First-principles data

Compound  Space group  Case  Functional  Result
TaRu3  P63/mmc  -  r²SCAN  ΔHf -0.19 eV per atom
Hf8C7  Fm-3m, no. 225  -  r²SCAN  crystal density 12.60 g cm⁻³; E_compound − E_competing phases 24 meV atom⁻¹; atomisation energy per atom 7.97 eV per atom; DOS at EF 0.10 per eV per atom
SnAg2BaTe4  I222, no. 23  -  HSE  computed electronic band gap 0.23 eV
MnCo7  Fm-3m  interstitial O  r²SCAN  binding energy for single-O insertion 0.84 eV; ΔV on adding one O atom 9.6 Å3; M_tot(host cell + one O atom) − M_tot(host cell) 0.07 Bohr magnetons